Q: What does DFT (r2SCAN) give for C$_{3}$TaTi$_{5}$ (space group C2/m)?
A: The shear modulus is 124 GPa and the Young's modulus is 309 GPa.

Q: What does r2SCAN+rVV10 give for RbSr5Cr8P8 (space group Cm)?
A: The net magnetic moment is 0.00 μB/atom.

Q: What does r2SCAN+rVV10 give for AgIn$_{3}$Se$_{5}$ (space group C222$_{1}$)?
A: The net magnetic moment is 0.00 μB/atom.

Q: What does DFT (r2SCAN) give for As$_{4}$C$_{6}$Zr$_{9}$ (space group R-3m)?
A: The net magnetic moment is 0.00 μB/atom.

Q: What does hybrid DFT (HSE06) give for BiO$_{4}$Sb (space group Pnna)?
A: The net magnetic moment is 0.00 μB/atom.

Q: What does DFT (r2SCAN) give for Sc3Hf9AsTe23 (space group P31m)?
A: The shear modulus is 14 GPa and the Young's modulus is 35 GPa.

Task: estimate the r2SCAN+rVV10 result for CuGdHg$_{30}$S$_{24}$Se$_{8}$ (space group Cm).
Answer: computed band gap 0.00 eV

Task: estimate the DFT (PBEsol) result for Co$_{4}$Ni$_{3}$Pt$_{8}$ (space group I4/mmm).
Answer: formation energy -0.09 eV/atom

Q: What does the study of a defect (r2SCAN, against HSE06's band edges) give for Na$_{Mg}$ in MgP$_{2}$ (space group Pna2$_{1}$)?
A: The defect's formation energy in mid-gap, under the growth that favours it is 0.92 eV.

Task: estimate the DFT (r2SCAN) result for Ba$_{5}$K$_{2}$Nb$_{8}$O$_{26}$ (space group C2/m).
Answer: net magnetic moment 0.00 μB/atom

Q: What does r2SCAN+rVV10 give for HgS$_{16}$Sn$_{15}$ (space group Cmc2$_{1}$)?
A: The density is 5.24 g/cm³, the energy above competing phases is 21 meV/atom and the cohesive energy is 3.67 eV/atom.

Q: What does DFT (r2SCAN) give for Cs2NaYH3F3 (space group P4/mmm)?
A: The bulk modulus is 27 GPa.

Q: What does DFT (r2SCAN) give for BeLi$_{2}$Nb$_{2}$O$_{5}$ (space group R3m)?
A: The density is 5.29 g/cm³, the energy above competing phases is 47 meV/atom and the cohesive energy is 6.04 eV/atom.

Q: What does DFT (r2SCAN) give for Hg2SO4 (space group P2/c)?
A: The shear modulus is 14 GPa and the Young's modulus is 38 GPa.

Q: What does DFT (r2SCAN) give for LaSi$_{2}$ (space group P4$_{2}$/mmc)?
A: The volume is 21.8 Å³/atom.

Task: estimate the DFT (r2SCAN) result for a (11-20)-oriented BN$_{3}$Zn$_{3}$ surface (space group P6$_{3}$/mmc).
Answer: surface energy 1.10 J/m2

Task: estimate the r2SCAN+rVV10 result for Mg7AlSbTe7 (space group Pmm2).
Answer: volume 32.8 Å³/atom

Q: What does r2SCAN+rVV10 give for Ba2SnTe4 (space group P21/m)?
A: The net magnetic moment is 0.00 μB/atom.

Q: What does HSEsol give for Ba3Lu2H2O5 (space group P4/nmm)?
A: The computed band gap is 4.38 eV.

Task: estimate the DFT (r2SCAN) result for Al$_{2}$CaO$_{4}$ (space group Cmcm).
Answer: net magnetic moment 0.00 μB/atom

Task: estimate the DFT (r2SCAN) result for IrO$_{6}$Ti$_{2}$ (space group Pmma) (remark: the magnetic order is undecided).
Answer: largest atomic moment 0.18 μB, magnetisation 0.05 T, size of the spin polarisation at Fermi level 18 % and lead of parallel spins over the best other order 0.0 meV per magnetic atom

Task: estimate the DFT (r2SCAN) result for BaCaZn (space group P4/nmm).
Answer: density 3.71 g/cm³, cohesive energy 2.00 eV/atom and states at Fermi level 0.888 per eV per atom

Q: What does HSE06, as a correction to r2SCAN+rVV10 give for the (001) surface of GaTi4Ge2SbO16 (space group Pmma)?
A: The ionisation energy by HSE06 is 8.77 eV and the electron affinity by HSE06 at the most stable face is 5.82 eV.

Q: What does r2SCAN+rVV10 give for GeS$_{36}$Sc$_{5}$Ta$_{18}$ (space group P312)?
A: The formation energy is -1.49 eV/atom.

Q: What does r2SCAN+U give for Co$_{7}$F$_{16}$Ge (space group Pm)?
A: The density is 4.52 g/cm³ and the energy above competing phases is 50 meV/atom.

Q: What does DD-r2SCANH give for MgAl2C2 (space group P63mc)?
A: The computed band gap is 2.39 eV.

Q: What does DFT (r2SCAN) give for N$_{5}$Sc$_{3}$Ti$_{2}$ (space group R-3m)?
A: The density is 4.76 g/cm³, the energy above competing phases is 2 meV/atom, the cohesive energy is 6.62 eV/atom and the states at Fermi level is 0.27 per eV per atom.

Q: What does DFT (r2SCAN) give for HfIrRu$_{2}$Ti$_{2}$ (space group P-3m1)?
A: The formation energy is -0.85 eV/atom.

Task: estimate the DFT (r2SCAN) result for CCo$_{3}$Sc (space group Pm-3m).
Answer: bulk modulus 176 GPa

Task: estimate the r2SCAN+rVV10 result for C$_{12}$Cs$_{4}$S$_{6}$Zr$_{15}$ (space group P-3) (remark: the magnetic order is undecided).
Answer: net magnetic moment 0.00 μB/atom

Q: What does hybrid DFT (HSE06) give for ordered BSe$_{0.5}$S$_{0.5}$ (space group Cm)?
A: The net magnetic moment is 0.00 μB/atom.

Q: What does DFT (r2SCAN) give for AgP$_{4}$S$_{8}$Ti$_{8}$ (space group R-3m)?
A: The shear modulus is 30 GPa and the Young's modulus is 76 GPa.